Calculated properties

- monoclinic HZn$_{2}$BO$_{4}$ (space group P2$_{1}$), neutral vacant O site (site 4 of 4), 32-atom supercell, referenced to the pure elements: r2SCAN meta-GGA E$_{form}$ 5.3 eV
- CaAuCu4 (space group F-43m), neutral Cu vacancy, 24-atom cell, from the pure elements: r2SCAN meta-GGA E$_{form}$ 0.7 eV
- cubic SnZrBa$_{2}$O$_{6}$ (space group Fm$\bar{3}$m), neutral Zr-on-Sn antisite, 40-atom supercell, referenced to the pure elements: HSE06 hybrid DFT (remark: doubtful: it includes the strain energy of another functional's geometry) E$_{form}$ -5.6 eV
- tetragonal Zr$_{2}$Mn$_{2}$CGe$_{2}$ (space group I4/mmm), neutral vacant C site, 35-atom supercell, referenced to the pure elements: r2SCAN meta-GGA E$_{form}$ 0.7 eV
- Cd2HgZn3S6 (space group P3m1), neutral Cd vacancy (site 1 of 2), 36-atom cell, from the pure elements: r2SCAN meta-GGA E$_{form}$ 4.1 eV
- triclinic AlIn$_{5}$As$_{6}$ (space group P$\bar{1}$), neutral As-on-Al antisite, 48-atom supercell, referenced to the pure elements: r²SCAN+rVV10 E$_{form}$ 0.8 eV
- Rb4AuBr3 (space group Cmmm), neutral Br interstitial, 32-atom cell, from the pure elements: DFT (PBEsol) E$_{form}$ -1.5 eV
- monoclinic Al$_{3}$Ga$_{3}$P$_{5}$As (space group P2), neutral vacant P site (site 2 of 3), 24-atom supercell, referenced to the pure elements: HSE06 hybrid DFT (remark: doubtful: it includes the strain energy of another functional's geometry) E$_{form}$ 4.1 eV